Simulation summary

Calculations on InGaSe2 (C2/c) with DFT-LDA (remark: doubtful) yield a volume per atom of 24.3 Å^3/atom.